First-principles data

Crystal, Functional, Remark, Thermochemical reaction threshold ΔE(0 K) [eV]
gas-phase dissociative ionization e⁻ + AsMe2(NEt2) → AsMe(NEt2) + CH3⁺ + 2 e⁻, CCSD(T)//ωB97X-D3(BJ), not checked against measurements, 12.40
gas-phase dissociative ionization e⁻ + MnCp(CO)(OH2) → Mn(CO)(OH2)⁺ + Cp + 2 e⁻, r2SCAN-D4//ωB97X-D3(BJ), not checked against measurements; a ground state's spin is unsure, 9.00
the gas-phase dissociative ionization e⁻ + TiCl2(NEtMe) → TiCl(NEtMe)⁺ + Cl + 2 e⁻, CCSD(T)//ωB97X-D3(BJ), not checked against measurements, 11.23
gas-phase dissociative ionization e⁻ + LaCl3(NMe3) → LaCl2(NMe3)⁺ + Cl + 2 e⁻, PBE0-D3(BJ)//ωB97X-D3(BJ), not checked against measurements, 10.54